Computed values

With ωB97X-D3(BJ), we obtain for the reactant complex of the gas-phase abstraction Sc(Me-amd)3 + H → Sc(CH3NC(CH2)NCH3)(Me-amd)2 + H2 (doublet; Me-amd: N,N'-dimethylacetamidinate) a r_C–H (bond cleaved in the reaction) of 1.10 Å, a MBO of the C–H bond that breaks in the reaction of 0.94, an interatomic distance for the H-H bond made in the reaction of 2.93 Å and a MBO(H–H) for the bond made in the reaction of 0.00.

Calculations on one P atom captured by the Al monovacancy in AuAl2 intermetallic [Fm-3m] with r2SCAN (remark: not checked against measurements; the lowest interstitial has a host atom off its site, which may take a high barrier to reach; in the undisturbed crystal it would dissolve less, bind to vacancies more strongly and perhaps move faster) yield a log10 of the vacancy-to-host-atom ratio at which half of the phosphorus is trapped at 100 °C of -31.1, a log10 of the vacancy-to-host-atom ratio at which half of the phosphorus is trapped at 400 °C of -17.0 and a log10 of the vacancy-to-host-atom ratio at which half of the phosphorus is trapped at 800 °C of -10.5.

With transition-state theory on r2SCAN+rVV10, we obtain for one H2O molecule in amorphous-phase As2Se3 (at one cell's bottleneck, centred 2.43 Å from the nearest atom of the undisturbed glass, closest contact H to Se 2.66 Å) (remark: not checked against measurements; a learned potential made the glass; may hold only below about 10^3 Pa; a lower path may be missing; uncertain by an order of magnitude or more; a real film may be far more permeable) a log_10 of the 25 °C dilute-gas permeability through that cell, expressed in mol s⁻¹ m⁻¹ Pa⁻¹ of -17.0.

With r2SCAN, we obtain for interstitial Cr in α-TeO2 [P41212] (remark: this charge state isn't settled) a shortest Cr–O bond length, q = +4 of 1.71 Å, a shortest Cr–O bond length, q = +3 of 1.89 Å, a shortest Cr–O bond length, q = +2 of 1.94 Å, a shortest Cr–O bond length, q = -1 of 1.88 Å and a shortest Cr–O bond length, q = -2 of 1.91 Å.

With RPBE on rescaled r2SCAN geometries, we obtain for one O atom captured by the Si monovacancy in molybdenum silicide MoSi2 [I4/mmm] (remark: not checked against measurements) a log10 of the vacancy-to-host-atom ratio at which half of the oxygen is trapped at 100 °C of -27.5, a log10 of the vacancy-to-host-atom ratio at which half of the oxygen is trapped at 400 °C of -15.6 and a log10 of the vacancy-to-host-atom ratio at which half of the oxygen is trapped at 800 °C of -10.1.

Calculations on a surface O atom (bonded to 3 Zn, and to B of the adsorbate; 0.1 Å above the adsorbate-free surface's top heavy atom) beside reacted BCl3 (split into BCl2 (on O and Zn) and Cl (on Zn)) on clean wurtzite ZnO(10-10) (coverage 0.75 per nm²) with HSE06 ΔSCF on r2SCAN+rVV10 geometries (remark: its lab check passed, but had no case like this; other products may be lower) yield an O 1s core ionization energy (relative to the vacuum level of the surface with no adsorbate, calibrated using one experimental peak) of 537.50 eV and a binding energy offset of the oxygen 1s photoemission peak from the substrate's own peak of 2.12 eV.

With collision-limit rate theory on ωB97M-V//ωB97X-D3(BJ), we obtain for the gas-phase ligand-exchange reaction InHCl2 + BH3 → InH2Cl + BH2Cl (remark: not checked against measurements; no saddle was found, and the real rate may be far lower) a log10 of an upper limit on the rate constant (cm³ molecule⁻¹ s⁻¹) at 100 °C in the high-pressure limit of -9.9, a log10 of an upper limit on the rate constant (cm³ molecule⁻¹ s⁻¹) at 200 °C in the high-pressure limit of -9.7, a log10 of an upper limit on the rate constant (cm³ molecule⁻¹ s⁻¹) at 300 °C in the high-pressure limit of -9.6 and a log10 of an upper limit on the rate constant (cm³ molecule⁻¹ s⁻¹) at 400 °C in the high-pressure limit of -9.5.

Calculations on H_O in a-InMgO (In:Mg = 5:1) (mean over sites) with DD-PBE0 (remark: a learned potential made the glass; not checked against measurements; only 6 of 12 sites gave a value; leaves out levels buried in the valence band, so may be too shallow; some of its traps are shallow in r2SCAN, and may ionise in a larger cell) yield an E_KS − E_CBM for the filled defect level, q = -1 of -1.24 eV.